Calculated properties

The etch step (*Si)2(*SiF)Si• + SF6(g) → (*Si)2(*SiF)SiF + SF5(g) (the dangling bond taking F from SF6) on (2×1) Si(100) with F on every dimer atom, one each (1.18 nm² slab cell) was studied in r2SCAN+rVV10, where its zero-point correction to the activation barrier from the adsorbed state equals -0.08 eV, its zero-point correction to the apparent activation barrier, measured from the separated reactants equals -0.07 eV, its ZPE contribution to the adsorption energy of the unreacted adsorbed state equals 0.01 eV and its zero-point energy correction to the reaction energy, from separated reactants to separated products equals -0.08 eV.
Within r2SCAN+rVV10, the etch step (*O)SiF3 + H2O(g) → *OH + SiF3(OH)(g) (H2O breaking the last Si-O back bond) on OH-terminated SiO2(101) (α-cristobalite, single silanols, 4.9 OH nm⁻²) (A_cell = 1.63 nm²) is found to have a ZPE correction to the activation energy from the adsorbed state of -0.10 eV, a ZPE(TS) − ZPE(separated reactants) of 0.01 eV, a ZPE(adsorbed reactant state) − ZPE(separated reactants) of 0.11 eV and a zero-point energy correction to the reaction energy from separated reactants to separated products of 0.03 eV.
The reaction GaCH3* → Ga* + CH3* (decomposition of an adsorbed fragment; the group's CH3 moves to a surface Ge atom that is two bonds from its site) bridging the two atoms of one dimer (Ge and Ge) on otherwise unpassivated Si(001)-(2×1) with Ge in the topmost layer (in-plane supercell area 2.36 nm²) was studied in r2SCAN+rVV10 (remark: the surface rearranged as it relaxed), where its ZPE correction to Ea (initial state of the path as reference) equals -0.04 eV.